Q: What does rev-vdW-DF2 give for zincblende InSb(110) surface (film thickness 11.5 Å)?
A: The electron affinity is 4.2 eV.
Experiment gives it an electron affinity of 4.59 eV (single crystal, (110) face, photoelectric threshold minus gap).

Task: estimate the PBEsol result for orthorhombic LiAlBr4(100) surface [Cmmm, no. 65] (film thickness 4.2 Å).
Answer: surface energy 0.8 J/m2

Task: estimate the PW91 result for trigonal ordered CdTe0.125Se0.875 [P3m1, no. 156].
Answer: hole mass (harmonic mean over directions) 0.150 m_e

Q: What does PET-OMat-S+D3(BJ) (machine-learned potential) give for monoclinic AlIn2GaAsP3 [Cm, no. 8]?
A: The volume is 23 Å³/atom.

Task: estimate the vdW-DF-cx result for a Sb atom occupying a Te lattice site (site 3 of 3) in monoclinic ordered La2S1.5Te1.5 [Cm, no. 8] (1 out of 9).
Answer: net spin moment of the cell 1 μB and largest spin moment on one atom 0.583 μB

Task: estimate the r2SCAN result for a Ge atom occupying a Ga lattice site (9-fold site) in hexagonal Ti5Ga4 [P63/mcm, no. 193] (1 out of 16).
Answer: lattice constant a 7.832 Å, lattice constant c 5.399 Å, mean distance from the doped site to its 9 nearest neighbours 2.687 Å and change in volume per atom 0.054 %

Q: What does PET-OMAD-S+D3(BJ) (machine-learned potential) give for rhombohedral ZnSiN2 [R3m, no. 160]?
A: The volume is 10 Å³/atom.

Q: What does PET-OMAD-S (machine-learned potential) give for a neutral Sn vacancy in NbSnSe4 [P-3m1] (24-atom cell, from the pure elements) (remark: doubtful: it includes the strain energy of another functional's geometry)?
A: The defect formation energy is 4.0 eV.